DFT results

With rMS-RPBEl, we obtain for In substituting for Mo (site 2 of 2) in TaMo3Se6Te2 [P-6m2] (11.1% In) a DOS near EF (about ±0.4 eV) of 0.436 states/eV per atom.

With HISS, we obtain for a (11-20)-oriented surface of As4BGa4Sb [R3m, No. 160] (3.9 Å thick film) an ionization energy of 5.9 eV.

Calculations on neutral antisite Al on the Ag sublattice in AgAlCoTi [P4mm, No. 99] (32-atom supercell) with mBEEF yield a DOS near EF (about ±0.4 eV) of 0.604 states/eV per atom, an electron spin polarization in an energy window around EF of 26.77 %, a net spin magnetisation per cell of 9.076 μ_B and a largest on-site spin moment of 1.036 μ_B.

With HSE, we obtain for P on the Se site (site 3 of 5) in Cd7Se5Te3Zn [P3m1, No. 156] (1 of 15 replaced) a calculated energy gap between occupied and unoccupied states of 0.000 eV.

With HSE, we obtain for Co on the In site in cubic spinel CdIn2O4 (12.5% Co doping) a calculated maximum gap around the Fermi energy of 2.499 eV and a calculated energy gap between occupied and unoccupied states of 2.499 eV.

Calculations on a neutral Cu vacancy (site 3 of 3) in ScCu9In2 [C2/m] (36-atom cell, from the pure elements) with HSE (remark: doubtful: it includes the strain energy of another functional's geometry) yield an E_f of 0.8 eV.

With r²SCAN, we obtain for a neutral P vacancy in PPb3Zr5 [P6_3/mcm, No. 193] (36-atom supercell) an average outward relaxation of the first-neighbor shell around the defect of -0.017 Å and a maximum atomic displacement in the host lattice of 0.188 Å.

With rev-vdW-DF2, we obtain for neutral interstitial Ga in GaRh2SiY [P4/nmm, No. 129] (30-atom cell, μi = μi(pure element)) (remark: doubtful: it includes the strain energy of another functional's geometry) an E_f of 2.2 eV.